First-principles data

Crystal & Symmetry & System & Theory & Net spin on the atom (in its Voronoi cell) [electrons] & Net s spin on the atom (in its PAW sphere) [electrons] & Net p spin on the atom (in its PAW sphere) [electrons] & Net d spin on the atom (in its PAW sphere) [electrons] \\
\hline
4H-SiC & P63mc & Cl on C's site next to P on Si's site, 4H polytype, charge -1, spin 1/2, on the hexagonal site of C and the quasi-cubic site of Si, about C1 symmetry, nucleus: Si with 4 C at 1.88 to 1.89 Å, 2.68 Å from the atom with the most spin & HSE06 & 0.059 & 0.003 & 0.002 & 0.014 \\